DFT results

Task: estimate the DFT (r2SCAN) result for Na2P2S6 in P21/m.
Answer: heat of formation -0.70 eV per atom

Task: estimate the r2SCAN+rVV10 result for arsenopyrite-type RuSbS.
Answer: heat of formation -0.55 eV per atom

Task: estimate the DFT (r2SCAN) result for Mg₂Ge₃O₈ in C2/m.
Answer: heat of formation -2.19 eV per atom

Task: estimate the DFT (r2SCAN) result for Mg₂Zr₃TiC₂ in R3m.
Answer: heat of formation -0.53 eV per atom

Task: estimate the DFT (r2SCAN) result for Sc2CuSi3 in Fmmm.
Answer: heat of formation -0.64 eV per atom

Task: estimate the hybrid DFT (HSE06) result for La₁₅InMo₈O₄₈ in Cm.
Answer: heat of formation -2.85 eV per atom

Task: estimate the r2SCANh result for Zn₁₆Ge₈Si₇CN₃₂ in P1.
Answer: heat of formation -0.58 eV per atom

Q: What does DFT (r2SCAN) give for Bi₄MnFe₃O₁₂ in P1?
A: The heat of formation is -1.52 eV per atom.

Task: estimate the DFT (r2SCAN) result for In₈W(PF₆)₇F₆ in P-1.
Answer: heat of formation -2.62 eV per atom

Q: What does optB86b-vdW give for tetradymite-type Bi₂Te₂Se in R-3m?
A: The heat of formation is -0.29 eV per atom.
As measured, it has a formation enthalpy of -112 kJ/mol.

Q: What does DFT (r2SCAN) give for ScCd₃ in P6₃/mmc?
A: The heat of formation is -0.24 eV per atom.

Q: What does DFT (r2SCAN) give for Li₂Zn₂W₂O₉ in P2₁/c (treated as non-magnetic)?
A: The heat of formation is -2.19 eV per atom.